HSEsol run on orthorhombic CuLuCaS3 (space group Cmcm) finished: volume = 19.5 Å³ per atom